{"compound": "Al4PAs2Sb", "space_group": "R3m", "system": "tellurium on the antimony site, substitution level 1/4", "method": "PBE+D3(BJ)", "computed widest gap near the Fermi level [eV]": 0.775, "computed gap between filled and empty levels [eV]": 0.000}
{"compound": "YMn2GeC", "space_group": "Cmcm", "method": "GGA-PBEsol", "density of states within about 0.2 eV of the Fermi level [states/eV per atom]": 0.585, "spin polarisation near the Fermi level [%]": -1.60, "shear modulus (Hill average) [GPa]": 81.20, "Young's modulus (Hill average) [GPa]": 207.8, "largest spin moment on one atom [μB]": 1.158}
{"compound": "(001) TiCr2Si6 surface", "space_group": "C222", "system": "19.0 Å thick layer", "method": "GGA-PBE", "remark": "doubtful", "mean distance to the nearest neighbour [Å]": 2.466, "distance between the film's outermost nuclei [Å]": 17.20, "shortest distance between two atoms [Å]": 2.363}
{"compound": "LiCl", "space_group": "P63mc", "method": "PBE+D3(BJ)", "computed band gap [eV]": 6.05, "expt.": "LiCl (phase not stated): band gap 9.4 eV (minimum gap)"}
{"compound": "HgGeNAs", "space_group": "P3m1", "method": "GGA-PBE", "formation energy [eV/atom]": 0.42}
{"compound": "SiGe2N4", "space_group": "I-42d", "system": "neutral N interstitial, 28-atom cell", "method": "r²SCAN", "net spin moment of the cell [μB]": 1, "largest spin moment on one atom [μB]": 0.354}
{"compound": "Si", "space_group": "I41/amd", "system": "under -0.8% of biaxial strain in the (001) plane", "method": "WC", "computed widest gap near the Fermi level [eV]": 0.406, "computed gap between filled and empty levels [eV]": 0.406, "expt.": "unstrained Si (phase not stated): band gap 1.12 eV (indirect, intrinsic)"}
{"compound": "HfSeTe", "space_group": "P3m1", "system": "2D sheet, thickness 1 layer", "method": "SevenNet-0 (machine-learned potential)", "remark": "doubtful: it includes the strain energy of another functional's geometry", "formation energy [eV/atom]": -1.09}
{"compound": "(100) Ti4O5 surface", "space_group": "I4/m", "system": "9.9 Å thick layer", "method": "GGA-PBE", "work function [eV]": 2.50}
{"compound": "Pd2PtCo3O6", "space_group": "C2/m", "method": "DFT-LDA", "mean distance from Pd to its 2 nearest neighbours [Å]": 1.973, "mean distance from Pt to its 2 nearest neighbours [Å]": 1.964}
{"compound": "MoP", "space_group": "P63/mmc", "system": "neutral Mo vacancy (site 1 of 2), 32-atom cell", "method": "LAK", "density of states within about 0.4 eV of the Fermi level [states/eV per atom]": 0.382}
{"compound": "quartz-type GeO2", "method": "GGA-PBE", "computed widest gap near the Fermi level [eV]": 3.244, "computed gap between filled and empty levels [eV]": 3.244, "expt.": "band gap 6.6 eV (hexagonal, quartz type)"}